{"compound": "MgCd2Zn2S5", "space_group": "Cm", "system": "(010) surface, 3.9 Å film", "method": "HSE06", "surface energy σ [J m⁻²]": 0.37}